DFT results

r²SCAN+rVV10 predicts that adsorbed PCl$_3$ on amorphous Al$_2$O$_3$ at an OH coverage of 7.2 groups per nm² (molecularly adsorbed at 0.90 per nm²) (remark: one small patch, and a learned potential made the glass; the surface is metastable, as it has a lower form; at best metastable, as a reacted form is lower in r2SCAN+rVV10) has a shortest hydrogen bond (O-H···Cl, from the surface's H to the acceptor) of 2.52 Å and a largest change in P-Cl bond length on adsorption of 0.088 Å.

LC-ωPBE-D3(BJ)/SMD//B3LYP-D4 predicts that the aqueous cleavage of the Si-As bond of SiH2(OH)-AsH2 (a cluster model of arsenic-doped silicon) by F⁻ (3 additional explicit H₂O, etchant at 1 mol L⁻¹, associative reaction path) (remark: this method missed its lab check) has a Gibbs energy barrier at 25 °C (largest rise from the reactants or any minimum reached first) of 51.8 kJ/mol and a log10 of the Eyring rate per bond in s⁻¹ (25 °C, 1 mol/L of etchant) of 3.7.

DLPNO-CCSD(T)/CBS//B3LYP-D4 plus ωB97M-V/SMD solvation with no outer waters gives the formation of [MoO$_2$(O$_2$)$_2$]²⁻ from [MoO$_3$(O$_2$)]²⁻ and H$_2$O$_2$ in aqueous solution with release of H$_2$O (ligand, in any protonation state: peroxide) (remark: not checked against measurements, and ωB97M-V/SMD's mean absolute error on binding constants is 8.1 log units) a log10 of the equilibrium constant at 25 °C of 5.3.

r2SCAN meta-GGA predicts that the polar Pca2₁ phase of ZrO$_2$ with 6.25 cat.% Ca and compensating vacancies on 3.12% of O sites (fully relaxed Zr$_{30}$Ca$_2$O$_{62}$ supercell, one special quasi-random structure) (remark: not checked against measurements; the polar phase is strongly distorted) has a Hill bulk modulus of 201 GPa and a Hill shear modulus of 86 GPa.